DFT results

r²SCAN run on Bi7O5F11 in No. 5 finished: root-mean-square displacement of fluorine atoms along a at 298 K = 0.132 Å, root mean square displacement (RMSD) of F along the crystallographic b axis at 298 K = 0.131 Å, root mean square atomic displacement (F, ∥ c, 298 K) = 0.138 Å
r²SCAN run on Zn4Tm8Ba5O21 in No. 87 finished: root mean square atomic displacement (Ba, ∥ c, 298 K) = 0.077 Å, Ba RMS displacement ⊥ c at 298 K = 0.081 Å, root mean square atomic displacement (Tm, ∥ c, 298 K) = 0.062 Å, Tm RMS displacement ⊥ c at 298 K = 0.061 Å, root mean square atomic displacement (Zn, ∥ c, 298 K) = 0.072 Å, Zn RMS displacement ⊥ c at 298 K = 0.071 Å
r²SCAN+rVV10 run on olivine-type SnMn2Se4 finished: root-mean-square displacement of manganese atoms along a at 298 K = 0.129 Å, root mean square displacement (RMSD) of Mn along the crystallographic b axis at 298 K = 0.132 Å, root mean square atomic displacement (Mn, ∥ c, 298 K) = 0.125 Å, root-mean-square displacement of tin atoms along a at 298 K = 0.113 Å, root mean square displacement (RMSD) of Sn along the crystallographic b axis at 298 K = 0.113 Å, root mean square atomic displacement (Sn, ∥ c, 298 K) = 0.089 Å
r²SCAN run on Ga4MnZnS8 in No. 5 finished: root-mean-square displacement of zinc atoms along a at 298 K = 0.106 Å, root mean square displacement (RMSD) of Zn along the crystallographic b axis at 298 K = 0.112 Å, root mean square atomic displacement (Zn, ∥ c, 298 K) = 0.105 Å, root-mean-square displacement of manganese atoms along a at 298 K = 0.107 Å, root mean square displacement (RMSD) of Mn along the crystallographic b axis at 298 K = 0.120 Å, root mean square atomic displacement (Mn, ∥ c, 298 K) = 0.105 Å
r²SCAN+U run on Mg2Ni3O8 in C2/m finished: root-mean-square displacement of magnesium atoms along a at 298 K = 0.074 Å, root mean square displacement (RMSD) of Mg along the crystallographic b axis at 298 K = 0.071 Å, root mean square atomic displacement (Mg, ∥ c, 298 K) = 0.081 Å, root-mean-square displacement of nickel atoms along a at 298 K = 0.060 Å, root mean square displacement (RMSD) of Ni along the crystallographic b axis at 298 K = 0.053 Å, root mean square atomic displacement (Ni, ∥ c, 298 K) = 0.054 Å
r²SCAN run on La2TeO6 (lanthanum orthotellurate) in No. 19 finished: root-mean-square displacement of oxygen atoms along a at 298 K = 0.095 Å, root mean square displacement (RMSD) of O along the crystallographic b axis at 298 K = 0.096 Å, root mean square atomic displacement (O, ∥ c, 298 K) = 0.092 Å
r²SCAN+rVV10 run on Ca2As in No. 139 finished: root mean square atomic displacement (Ca, ∥ c, 298 K) = 0.105 Å, Ca RMS displacement ⊥ c at 298 K = 0.115 Å, root mean square atomic displacement (As, ∥ c, 298 K) = 0.082 Å, As RMS displacement ⊥ c at 298 K = 0.103 Å
r²SCAN run on CuAlZrS4 in Imma finished: root-mean-square displacement of copper atoms along a at 298 K = 0.106 Å, root mean square displacement (RMSD) of Cu along the crystallographic b axis at 298 K = 0.112 Å, root mean square atomic displacement (Cu, ∥ c, 298 K) = 0.112 Å, root-mean-square displacement of aluminum atoms along a at 298 K = 0.089 Å, root mean square displacement (RMSD) of Al along the crystallographic b axis at 298 K = 0.096 Å, root mean square atomic displacement (Al, ∥ c, 298 K) = 0.111 Å